Calculations on FeMoO4 (iron(II) molybdate) (No. 13) with HSE06 yield a calculated E_gap of 1.49 eV.

With r2SCAN, we obtain for AlP3O9 (aluminum metaphosphate) (No. 165) a calculated E_gap of 6.56 eV.

Calculations on HfZnN2 (No. 166) with r2SCAN yield a calculated E_gap of 1.58 eV.

Calculations on Pu2LaK3Se6 (No. 12) with r²SCAN+rVV10 yield a calculated E_gap of 0.89 eV.